DFT results

orthorhombic TaNbO$_{5}$ [No. 31] / DFT-PBE / volume: 14 Å3/atom
ZrTi2GeO8 [P2], +1.5% uniaxial strain along [010] / DFT-PBE / volume: 12 Å3/atom
rhombohedral InGa$_{4}$P$_{5}$ [No. 160] / DFT (LDA) / volume: 21 Å3/atom
tetragonal K$_{3}$NaCu$_{4}$Mo$_{4}$N$_{8}$ [No. 119], at 6 GPa / DFT-PBE / volume: 15 Å3/atom